First-principles data

According to r²SCAN, FeRuAl$_{4}$ intermetallic [F222, No. 22] has a largest atomic moment of 1.32 μB, a magnetisation of 0.00 T and a lead of parallel spins over the best other order of -38 meV per magnetic atom.

According to r²SCAN, iron aluminum boride (Fe$_{9}$Al$_{2}$B$_{9}$) [Cmcm, No. 63] has a largest atomic moment of 2.04 μB, a magnetisation of 1.09 T, a size of the spin polarisation at Fermi level of 42 % and a lead of parallel spins over the best other order of 9 meV per magnetic atom.

At the r²SCAN level, the (010) surface of zirconium titanium silicide (Zr$_{3}$Ti$_{2}$Si$_{3}$) [Pnma, No. 62] shows a surface energy of 1.9 J/m².

According to the study of adsorption in HSE06+D4 (starting from r2SCAN's structures), the (10-14) surface of ZnAl [R-3m] has an adsorption energy of Cl by HSE06+D4 of -1.36 eV.

At the r²SCAN level, the (100) surface of pentavanadium octasulfide (V$_{5}$S$_{8}$) [C2/m, No. 12] shows an adsorption energy of whole H2O in r2SCAN of -0.97 eV.

According to r²SCAN, Ru$_{2}$VGa intermetallic [Fm$\bar{3}$m, No. 225] has a shear modulus of 131 GPa and a Young's modulus of 337 GPa.

At the r²SCAN level, ruthenium beryllium hydride (RuBe$_{2}$H$_{6}$) [C2/m, No. 12] shows an energy of formation of -0.1 eV per atom.

According to r²SCAN, Al$_{2}$BN$_{3}$ [Cmc2$_{1}$, No. 36] has a calculated band gap of 5.3 eV.